tetragonal MoFe2Pt3 [P4/mmm], (110)-oriented surface, 3.8 Å film
functional: DFT-LDA
net spin moment: 1.20 μB per atom